With DFT (PBEsol), we obtain for LiBiPb2O6 (R3) ((0001) plane strained biaxially by -1%) (remark: doubtful) an electron effective mass m* of 2.33 m0. Calculations on SnSSe (P3m1) (-1.2% uniaxial strain along [1-100]) with PBE+D3(BJ) yield an electron effective mass m* of 0.32 m0. With DFT (r2SCAN), we obtain for brannerite-type ZnV2O6 (C2/m) (ε_[010] = -3.6%, uniaxial) (remark: doubtful) an electron effective mass m* of 2.04 m0. Calculations on AlB3N2As2 (Pmm2) (at p = 4 GPa) with DFT (r2SCAN) yield an electron effective mass m* of 0.42 m0. Calculations on an atomically thin sheet of Sc2SeTe2 (uniaxial ΔL/L0 = +1.2% along the in-plane direction orthogonal to a shortest lattice vector) with DFT (PBEsol) (remark: doubtful) yield an electron effective mass m* of 0.51 m0. Calculations on Ba3MgNb2O9 (P-3m1) (under uniaxial strain of -3.6% in the [0001] direction, other dimensions fixed) with r2SCAN+rVV10 yield an electron effective mass m* of 0.73 m0. With PBE+D3(BJ), we obtain for InGaO3 (R3c) an electron effective mass m* of 0.19 m0. Calculations on Li3AsO4 (Pnma) (fixed Li3PO4 cell) with DFT (PBE) yield an electron effective mass m* of 0.64 m0. With PBEsol+D3(BJ), we obtain for Ga6PAs5 (P3m1) an electron effective mass m* of 0.04 m0. With DFT (r2SCAN), we obtain for wurtzite CdSe an electron effective mass m* of 0.10 m0. Experimentally, it has an electron mass of 0.13 m_e (wurtzite, 300 K). Calculations on LaAlO3 (Imma) (+3.6% biaxial (001) strain at constant perpendicular cell length) with DFT (r2SCAN) yield an electron effective mass m* of 0.70 m0. Calculations on MgZrO3 (Pnma) with DFT (PBEsol) yield an electron effective mass m* of 1.05 m0. Calculations on cubic CdS (F-43m) (at p = 1 GPa) with DFT (PBEsol) yield an electron effective mass m* of 0.11 m0. Experimentally, CdS (P63mc) at ambient pressure has an electron mass of 0.2 m_e (0 K). Calculations on SnGe7SSe7 (Pm) with optB88-vdW (remark: doubtful) yield an electron effective mass m* of 0.29 m0. With DFT (PBEsol), we obtain for Li2TaNbO6 (R-3) ((0001) plane strained biaxially by +4.5%) (remark: doubtful) an electron effective mass m* of 0.59 m0. Calculations on Li2AgSbBr6 (Fm-3m) with LAK yield an electron effective mass m* of 0.29 m0.